formula & symmetry & case & theory & cell volume per atom [Å3/atom] \\
\hline
RuCoPtNi & P4mm & - & DFT-PBEsol & 12.3 \\
Ti$_3$C$_2$Ge & P6$_3$/mmc, no. 194 & at a pressure of 3 GPa & DFT-PBEsol & 11.8 \\